{"formula": "uncovered (111) face of copper", "case": "surface Cu atom (bonded to 9 Cu, and to F of the adsorbate; 0.1 Å above the adsorbate-free surface's top heavy atom; one of 6 alike) beside intact adsorbed IF5, adsorbed at a surface density of 1.14 × 10¹⁴ per cm²", "xc": "PBEsol ΔSCF on r2SCAN+rVV10 geometries", "remark": "its lab check passed, but had no case like this; partly dissociated, with a bond stretched by over 18%", "binding energy of the Cu 2p3/2 photoemission line (zero at the Fermi level, calibrated using one measured line) [eV]": 932.40, "Cu 2p3/2 CLS relative to the substrate component [eV]": -0.42}